First-principles data

(100) In2 S2 Se1 surface [C2], 9.9 Å film by PBE -> ionization potential 5.9 eV
(11-20) alpha-lithium metaaluminate surface, 4.2 Å film by r2SCAN -> ionization potential 5.5 eV
(100) Al2 As2 In1 Sb1 surface [Imm2], 4.2 Å film by LDA -> ionization potential 5.3 eV
(0001) corundum-type dirhodium trioxide surface, 7.0 Å film by WC -> ionization potential 4.8 eV
hafnium dioxide [P-3m1], 2D slab, 1 layer by LDA -> ionization potential 8.2 eV
(010) Hf1 O6 Sn1 Zn2 surface [P2_1/c], 8.0 Å film by LDA -> ionization potential 6.6 eV
(010) Be3 Mg1 O4 surface [Cm], 7.1 Å film by PBE -> ionization potential 5.8 eV
SiGe [Pmma], (100) surface, 11.9 Å film, hydrogen-capped by revPBE -> ionization potential 4.5 eV
(11-20) ordered In0.6Al0.4As0.4Sb0.6 surface [R3m], 6.7 Å film by revPBE+D3(BJ) -> ionization potential 4.7 eV
lead monoselenide [Cmcm], 2D slab, 1 layer by LDA (remark: doubtful: the k-points may have missed a band edge, or a crossing of bands) -> ionization potential 4.7 eV
(100) ordered Mg0.2Hg0.8Te surface [I-4m2], 4.6 Å film by PBE -> ionization potential 5.2 eV
MgZn2Te3 [Imm2], (100) surface, 4.4 Å film by HSE06@PBE -> ionization potential 6.1 eV
(010) zirconium orthogermanate surface [Cmmm], 16.7 Å film by PBE -> ionization potential 7.1 eV
(0001) ordered Si0.5Sn0.5 surface [R-3m], 6.9 Å film, hydrogen-capped by PBE+D3 -> ionization potential 4.6 eV
As1 Ge1 Se1, neutral Ge monovacancy (site 2 of 2) in a sheet, 24-atom cell by rSCAN -> ionization potential 5.4 eV
platinum disulphide [P-3m1], 2D slab, 1 layer by rSCAN -> ionization potential 6.7 eV